Calculated properties

At the rev-vdW-DF2//r²SCAN+rVV10 level, the reaction O-VOCl2* + H2O → O-VCl2(OH)2* (addition across a double bond; following O-H* + VOCl3 → O-VOCl2* + HCl; the grafted V is bonded to one O of the surface) on α-cristobalite SiO2(101) with single silanols (one OH per surface Si) at 4.9 per nm² (A = 1.63 nm² per surface cell) (remark: not checked against measurements) shows an Ea (relative to the adsorbed state) of 1.09 eV, an ETS − E(separated reactants) of 0.40 eV and a ΔE‡_rev of 0.03 eV.